Computed values

| compound | symmetry | expt. | method | formation energy per atom [eV per atom] |
|---|---|---|---|---|
| orthorhombic MnTe2 | Pnnm | MnTe2 (Pa-3): formation enthalpy = -30 kcal/mol (298 K) | r2SCAN meta-GGA | -0.38 |
| tetragonal MgRu | P4/nmm | - | r2SCAN meta-GGA | -0.01 |
| cubic Ba2TaMoO6 | Fm-3m | - | r2SCAN meta-GGA | -2.99 |
| cubic CsPaSe3 | Pm-3m | - | HSEsol | -1.58 |
| tetragonal KCo2N2 | I4/mcm | - | DFT (PBEsol) | -0.09 |
| cubic ZnTi2Te4 | Fd-3m | - | r2SCAN meta-GGA | -0.74 |
| monoclinic Zr11P4S24 | C2/m | - | r²SCAN+rVV10 | -1.51 |
| monoclinic V3O7 | C2/c | - | r2SCAN meta-GGA | -2.49 |